{"formula": "Ba3O2S", "sg": "P-3m1, trigonal", "xc": "hybrid DFT (HSE06)", "computed least direct gap [eV]": 3.14, "computed band gap with spin-orbit coupling [eV]": 2.93}
{"formula": "Ti-Nb-Mn compound TiNb3Mn4", "sg": "P4/mmm, tetragonal", "xc": "DFT (r2SCAN)", "plasma frequency [eV]": 5.06, "rms Fermi velocity [×10⁵ m/s]": 5.73, "resistivity times mean free path [×10⁻¹⁶ Ω m²]": 12.2, "lowest plasma frequency [eV]": 4.74, "highest plasma frequency [eV]": 5.21, "resistivity times mean free path along best axis [×10⁻¹⁶ Ω m²]": 11.7}
{"formula": "cesium actinium fluoride (Cs3AcF7)", "sg": "Cm, monoclinic", "xc": "DFT (r2SCAN)", "energy above hull [meV/atom]": 92, "cohesive energy [eV/atom]": 4.25, "density [g/cm³]": 4.41, "formation energy with spin-orbit coupling [eV/atom]": -3.181}
{"formula": "Ba8RhAg2Au", "sg": "P2/m", "xc": "DFT (r2SCAN)", "plasma frequency [eV]": 1.91, "rms Fermi velocity [×10⁵ m/s]": 3.22, "resistivity times mean free path [×10⁻¹⁶ Ω m²]": 45.4, "lowest plasma frequency [eV]": 1.69, "highest plasma frequency [eV]": 2.12, "resistivity times mean free path along best axis [×10⁻¹⁶ Ω m²]": 37.3}